{"formula": "cubic gallium(III) arsenide", "case": "Pt_Ga, charge +1, spin 1, about Cs symmetry, nucleus: As with 4 Ga at 2.45 to 2.46 Å, 6.2 Å from the atom with the most spin, mean of 2 alike, the higher in isotropic coupling's size of 2 such", "xc": "DD-PBE0 on HSE06 geometries", "remark": "the ground state is unsure; sensitive to the k-mesh", "⁷⁵As NQCC [MHz]": 13.9, "net unpaired spin inside the atomic Voronoi polyhedron [electrons]": 0.026}